Calculated properties

| Compound | System | Method | Remark | G_rel of the 1st TS (forming Si–F bond, 25 °C, zero at separated reactants) [kJ mol⁻¹] | Gibbs energy of the third transition state relative to the separated reactants (Si-C breaks, 25 °C) [kJ/mol] |
|---|---|---|---|---|---|
| the aqueous cleavage of the Si-C bond of SiF3-C(SiH3)3 (a cluster model of SiC or SiCO) by HF2⁻ | 3 further explicit waters, etchant at 1 mol/L, associative path | PBE0-D3(BJ)/SMD//B3LYP-D4 | this method missed its lab check; no saddle was found, so a constrained structure stands in for it | 41.0 | 85.3 |